DFT results

Crystal  Symmetry  Method  ΔH_f [eV/atom]
Zn2ZrGe4O12  P4/nbm  r²SCAN  -2.1
In₂Ni₁₁Te₄  Amm2, orthorhombic  r2SCAN+rVV10  -0.1
AuYCa  F-43m, cubic  r²SCAN  -0.5
cubic perovskite cesium strontium bromide  -  r2SCAN+rVV10  -2.3
CsAu3Ga2Sb2  P-4m2  r2SCAN+rVV10  -0.2
Re₃W₃Hf₂Y  P-3m1, trigonal  r²SCAN  -0.2
Ac₄AlTe₃  Pm-3m, cubic  r2SCAN+rVV10  -1.4
PtRuLa₂  Pm-3m, cubic  r²SCAN  -0.6
Hf₂NiS₆  P-3m1, trigonal  r2SCAN+rVV10  -1.3
PrNiH4  Cmcm  r²SCAN  -0.5
Pd2CuAg5  I4mm  r²SCAN  0.0
Ba2PdAu  Fm-3m  r²SCAN  -0.7